Computed values

When Sr2ZrMnO6 in #123 is calculated with r²SCAN (remark: not the ground state; doubtful: it includes the strain energy of another functional's geometry), the formation enthalpy is -3.1 eV atom⁻¹.